DFT results

| formula | space group | system | functional | electronic density of states near the Fermi level (within about 0.4 eV) [states/eV per atom] |
|---|---|---|---|---|
| TaSn3S4Se4 | P2/m | neutral Se vacancy (next to 1 Sn and 2 Ta), 24-atom cell | HISS | 0.115 |